First-principles data

few-layer WS2 (N = 4, stacking order AbA BcB CbC BcB), anion positions in capital letters, lowest atomic plane first
functional: HSE06 on r2SCAN+rVV10 geometries
remark: not checked against measurements
proportion of the conduction-band-edge state localised in layer 1 from the bottom: 100 %
proportion of the conduction-band-edge state localised in layer 2 from the bottom: 0.00 %
proportion of the conduction-band-edge state localised in layer 3 from the bottom: 0.00 %
proportion of the conduction-band-edge state localised in layer 4 from the bottom: 0.00 %

4-layer stack of BN in Ab Ca Ac Ca stacking, anion positions in capital letters, lowest atomic plane first
functional: r2SCAN+rVV10
remark: not checked against measurements
proportion of the conduction-band-edge state localised in layer 1 from the bottom: 13 %
proportion of the conduction-band-edge state localised in layer 2 from the bottom: 35 %
proportion of the conduction-band-edge state localised in layer 3 from the bottom: 39 %
proportion of the conduction-band-edge state localised in layer 4 from the bottom: 12 %

4-layer stack of InSe in AbbA CaaC AbbA BaaB stacking, anion positions in capital letters, lowest atomic plane first
functional: rev-vdW-DF2 with spin-orbit coupling
remark: not checked against measurements
proportion of the conduction-band-edge state localised in layer 1 from the bottom: 24 %
proportion of the conduction-band-edge state localised in layer 2 from the bottom: 26 %
proportion of the conduction-band-edge state localised in layer 3 from the bottom: 27 %
proportion of the conduction-band-edge state localised in layer 4 from the bottom: 23 %

a 4-layer stack of MoSe2 in AbA CaC AcA CbC stacking, sites lettered from the bottom, anions in capitals
functional: r2SCAN+rVV10
remark: not checked against measurements
proportion of the conduction-band-edge state localised in layer 1 from the bottom: 10 %
proportion of the conduction-band-edge state localised in layer 2 from the bottom: 40 %
proportion of the conduction-band-edge state localised in layer 3 from the bottom: 40 %
proportion of the conduction-band-edge state localised in layer 4 from the bottom: 10 %